Calculated properties

Crystal  Method  V-I bond length in the first product (bond formed by the reaction) [Å]  First-product Mayer bond order for the newly created V–I bond  First product's Hirshfeld charge on vanadium [e]
gas-phase ligand exchange between VOCl3 and AlI3 to form VOCl2I and AlClI2  ωB97X-D3(BJ)  2.47  1.25  0.39